First-principles data

Al (111) on top of AlGaN2 (100) [wurtzite (11-20)]
functional: r2SCAN+rVV10
remark: this method failed a lab check: work of separation
ideal work of separation: 2.14 J m⁻²

ThOS (001) on top of SiC (110) (F-43m)
functional: r2SCAN+rVV10
ideal work of separation: 0.905 J m⁻²
minimum interfacial distance: 1.82 Å
interface dipole: -0.681 eV

HgF2 (110) on top of perovskite CaSnO3 (010), coincidence cell 4
functional: r2SCAN+rVV10
ideal work of separation: 1.73 J m⁻²
minimum interfacial distance: 2.02 Å
interface dipole: -0.0761 eV

F-43m BeTe(110) on Fm-3m BaO(100)
functional: r2SCAN+rVV10
ideal work of separation: 0.249 J m⁻²
minimum interfacial distance: 3.70 Å
interface dipole: 0.339 eV

CdBr2 (0001) [4H polytype] on top of PtS2 (0001)
functional: r2SCAN+rVV10
ideal work of separation: 0.209 J m⁻²
minimum interfacial distance: 3.47 Å
interface dipole: -0.146 eV

SiGe (110) on top of trigonal Si3N4 (10-10)
functional: r2SCAN+rVV10
ideal work of separation: 2.53 J m⁻²
minimum interfacial distance: 1.73 Å
interface dipole: 0.717 eV

LiTa3O8 (110) on top of RbDyO2 (10-14)
functional: r2SCAN+rVV10
ideal work of separation: 0.697 J m⁻²
minimum interfacial distance: 1.82 Å
interface dipole: 0.272 eV

MgAg (110) on top of CoSi2 (111)
functional: r2SCAN+rVV10
ideal work of separation: 2.30 J m⁻²
minimum interfacial distance: 2.48 Å
ΔΦ (MgAg relative to CoSi2): -1.01 eV

Fm-3m CaF2(110) on Fm-3m CeO2(110), fit 2
functional: r2SCAN+rVV10
ideal work of separation: 2.01 J m⁻²
minimum interfacial distance: 2.38 Å
interface dipole: 0.155 eV

SrF2 (110) on top of HgCdTe2 (100) [zincblende (110)]
functional: r2SCAN+rVV10
ideal work of separation: 0.235 J m⁻²
minimum interfacial distance: 2.22 Å
interface dipole: -0.969 eV

Cs (110) on top of B (11-20), coincidence cell 2
functional: r2SCAN+rVV10
remark: this method failed a lab check: work of separation
ideal work of separation: 1.06 J m⁻²

F-43m GaP(110) on F-43m ZnSe(110)
functional: r2SCAN+rVV10
ideal work of separation: 1.50 J m⁻²
minimum interfacial distance: 2.33 Å
interface dipole: 0.0635 eV